DFT results

Within transition-state theory on r²SCAN+rVV10, the reaction O-H* + HfCl4 → O-HfCl3* + HCl at a full inhibitor layer of phenylphosphonic acid (bound by PhPO3H2 + OH* → PC6H5O3* + H* + H2O; 3.3 per nm²) on amorphous HfO2 with 6.7 OH per nm² (1.19 nm² cell, gas at 10 Pa) (remark: not checked against measurements; an unconfirmed saddle; one patch of a glass that a learned potential made; with estimated vibrations) is found to have an Arrhenius activation energy at 250 °C, relative to the adsorbed state of 1.06 eV, a log10 of the attempt frequency for reaction from the adsorbed state in s⁻¹ at 250 °C of 13.1, a log10 of the surface reaction rate constant relative to the adsorbed state, k in s⁻¹, T = 250 °C of 2.9, a log10 of the back-reaction rate constant in s⁻¹ at 250 °C of 5.2 and a decadic logarithm of the reaction probability per incident molecule at 250 °C of -5.4.

Within transition-state theory on optB88-vdW//r²SCAN+rVV10, H2 adsorbed on a full inhibitor layer of (dimethylamino)dimethyl(octyl)silane (bound by SiMe2(nOct)(NMe2) → SiC12H28N* + ½ H2; 1.1 per nm²) on clean (100)-oriented TiN surface (1.78 nm² periodic slab, gas held at 10 Pa) (remark: r2SCAN+rVV10 missed its lab check on layers' densities and losses; the reference surface relaxed to a lower form) is found to have a log10 of the equilibrium fractional coverage by the intact molecule at 250 °C, ignoring reactions of -10.4.

Within optB88-vdW//r²SCAN+rVV10, the reaction OMe* + RuO4 → RuO4(OMe)* (bound by one of its O in the place of that OMe) on α-cristobalite SiO2(101) with 4.9 OCH3 per nm² (1.63 nm² cell) (remark: r2SCAN+rVV10 missed its lab check on barriers) is found to have an ETS − EIS, with the adsorbed state as initial state (IS) of 1.26 eV and an apparent activation energy relative to the separated reactants of 0.73 eV.

Bis(cyclopentadienyl)dimethylhafnium adsorbed on a full inhibitor layer of butanethiol (bound by BuSH → C4H9S* + ½ H2; 5.7 per nm²) on clean Ru(0001) (supercell area of 1.57 nm²) was studied in transition-state theory on r²SCAN+rVV10 (remark: not checked against measurements; with estimated vibrations), where its log10 of the molecular desorption rate constant in s⁻¹ at 150 °C equals 12.5.

The reaction [C4H9S]* + Ta(NtBu)(NMe2)3 → NMe2* + [C4H9S]Ta(NtBu)(NMe2)2 (Ta(NtBu)(NMe2)3 = (tert-butylimido)tris(dimethylamido)tantalum) at a full inhibitor layer of butanethiol (bound by BuSH → C4H9S* + ½ H2; 6.1 per nm²), less one molecule per cell, on clean W(110) (1.48 nm² periodic slab, gas held at 10 Pa) was studied in transition-state theory on rev-vdW-DF2//r²SCAN+rVV10 (remark: not checked against measurements; from a constrained structure, not a true saddle; the final products' energy is unknown; the reference layer relaxed to a lower form; with estimated vibrations), where its log10 of net reaction events per site per second at 150 °C, disregarding competing reactions equals -73.8, its log10 of net reaction events per site per second at 250 °C, disregarding competing reactions equals -61.0 and its log10 of net reaction events per site per second at 350 °C, disregarding competing reactions equals -52.3.

Within r²SCAN+rVV10, the reaction Ru(chd)(CO)3 → Ru(chd)(CO)2* + CO* (Ru(chd)(CO)3 = tricarbonyl(1,3-cyclohexadiene)ruthenium) at a full inhibitor layer of acetylacetone (enol) (bound by Hacac → C5H7O2* + ½ H2; 2.7 per nm²) on bare Cu(111) (1.48 nm² cell) (remark: an unconfirmed saddle; the inhibitors move aside, over an unknown barrier) is found to have a Ru–C distance of the forming or breaking bond in the activated complex of 2.47 Å, a Ru–Cu distance of the forming or breaking bond in the activated complex of 2.90 Å and a C–Cu distance of the forming or breaking bond in the activated complex of 2.20 Å.